{"compound": "Ta2SrKO6", "space_group": "P4/mmm", "system": "wavelength: 633, thickness: 10", "method": "PBE, for the best-conducting or the mean polarisation", "lowest plasmon energy for the electric field along the most conductive direction or averaged over directions [eV]": 1.80}
{"compound": "Y2LiSi2", "space_group": "P4/mbm", "method": "r²SCAN, for the best-conducting or the mean polarisation", "lowest plasmon energy for the electric field along the most conductive direction or averaged over directions [eV]": 14.52}
{"compound": "Zn3AgSr2", "space_group": "Imm2", "method": "r²SCAN, for the best-conducting or the mean polarisation", "lowest plasmon energy for the electric field along the most conductive direction or averaged over directions [eV]": 9.59}
{"compound": "ZnPdY", "space_group": "Pnma", "method": "r²SCAN, for the best-conducting or the mean polarisation", "lowest plasmon energy for the electric field along the most conductive direction or averaged over directions [eV]": 12.60}